Calculated properties

Mg2Ni10As3P (C2); HSE03 (remark: doubtful: it includes the strain energy of another functional's geometry); alloy formation enthalpy from the Immm parent compounds MgNi5P2 and MgNi5As2 2.749 meV per atom